Simulation summary

baddeleyite (ZrO2), lanthanum-tantalum pair (La_{Zr}–Ta_{Zr}), charge +1, spin 1/2, about C1 symmetry, nucleus: Zr with 7 O at 2.01 to 2.38 Å, 2.22 Å from the atom with the most spin
functional: HSE
remark: a lower, rearranged state exists
net spin within the atom's Voronoi cell: 0.000 electrons
net s-electron spin within the atom's projector augmented-wave sphere: -0.001 electrons
p-orbital spin population in the atom's PAW sphere: 0.001 electrons
d-orbital spin population in the atom's PAW sphere: -0.002 electrons

reaction Ru(chd)(CO)3* → Ru(CO)3* + chd* on Al-terminated RuAl(100) precovered with 22.3 Ru per nm², 1.61 nm² cell, chd: 1,3-cyclohexadiene
functional: rev-vdW-DF2
remark: this method missed its lab check on clean surfaces' barriers; the barrier may be too high, as the path starts above the reactants' lowest state; the program warned about an electronic state; the search may have missed a lower arrangement of the layer; the clean surface's value is doubtful; it binds differently on the clean surface
transition-state energy relative to that on the clean surface, both referenced to the gas phase: -4.51 eV

reaction Rh(hfac)(CO)2* → Rh(CF3C(O)CC(CF3)O)(CO)2* + H* on Rh(211) precovered with 1.1 hfac per nm², 1.78 nm² cell, hfac: hexafluoroacetylacetonate
functional: harmonic transition-state theory on optB88-vdW//rev-vdW-DF2
remark: the same calculation in rev-vdW-DF2 missed its lab check on clean surfaces' barriers; a lower path, on which other bonds change too, may exist; may be too fast, as any rise to the separated fragments isn't counted
log10 kf(200 °C) in s⁻¹: -4.8
log10 kf(300 °C) in s⁻¹: -1.5
log10 kf(400 °C) in s⁻¹: 0.8
common logarithm of the reaction probability per surface collision from the gas phase at 300 °C, layer blocking not included: 0.0

amorphous Al2O3 on amorphous InGa3Zn2O8, O atom (bonded to 3 Al at 1.78 to 1.83 Å; 4.1 Å from the defect's centre; 2.2 Å into the amorphous Al2O3 from the interface) at Sn on Ga's site with added H (charge 0; 1.1 Å into the amorphous InGa3Zn2O8 from the interface) in a stack
functional: r²SCAN ΔSCF on HSE06 geometries
remark: atoms' shifts narrowly missed their lab check; one small model of the interface
O 1s CLS vs. mean BE inside defect-free a-Al2O3: 0.19 eV

CH3 adsorbed on Ru(10-15) precovered with trimethylenemethane at 2.2 per nm², 1.35 nm² cell, tmm: trimethylenemethane
functional: r²SCAN+rVV10//rev-vdW-DF2
remark: the same calculation in rev-vdW-DF2 missed its lab check on clean surfaces; the layer rearranges into a lower form than its reference; the layer has a lower arrangement that the search missed; the search may have missed a lower arrangement of the layer
adsorption energy E_ads (negative = bound): -2.39 eV
change in adsorption energy relative to the clean surface (positive = weaker binding): 0.21 eV

TiN(100) with 2 O substituted for each N at 8.4 per nm², from the bare surface, recoil ejection of O from the surface, T = 0 K, cell area A = 0.71 nm², E_recoil = 11.51 eV, outward and ⊥ surface, O bound to 3 substrate Ti atoms, height −0.21 Å relative to the topmost atom, single trajectory
functional: r²SCAN molecular dynamics
highest force resisting the escape of O from the surface: 5.06 eV/Å
upward displacement of the O atom at maximum force: 1.25 Å
ejection angle from the surface normal as the O clears the surface: 32 °
lateral kinetic energy of the O atom as it clears the surface: 0.40 eV
kinetic energy Ek of the slab as the oxygen atom comes free of the surface: 0.88 eV
max. displacement in the slab as the O gets clear: 0.32 Å

bixbyite In2O3 (space group Ia-3), Zn on In's site, on the In site with 6 O neighbours at a mean 2.19 Å, net spin 2 μB at charge +1 and 1 μB at charge 0
functional: DD-r²SCAN + one-dimensional multiphonon theory with HSE06 coupling
remark: the same atoms are lower as another defect; from an extrapolated curve; other routes probably dominate; such values missed their lab check badly, and real capture can be far faster
σn(T = 300 K) for direct multiphonon capture of an electron at a defect of charge +1: 3e-18 cm²

V_Ga close to the coherent In0.5Ga0.5As/InP(001) heterointerface, In0.5Ga0.5As strained to InP, 5.2 Å into the In0.5Ga0.5As from interface 1, at a site bonded to 4 As, Fermi level at the VBM of In0.5Ga0.5As, against α-Ga
functional: HSE
remark: one site in one model; a broken-symmetry spin state; a hybrid's energy for a metal is a doubtful reference; not checked against measurements
ΔEf, charge state -1: 4.13 eV